When Ga3AlAs4 (Cm) (-0.5% biaxial strain in the (001) plane) is calculated with MACE-MPA-0 (machine-learned potential), the volume per atom is 23.4 Å³ per atom. We ran MACE-MPA-0 (machine-learned potential) on Zr2HfCN2 (P3m1, #156) and found that its ΔHf is -1.53 eV per atom.